* SrO3(1 0 0) surface [Aea2, No. 41], 8.8 Å film: HSE12 electron affinity (EA) 0.72 eV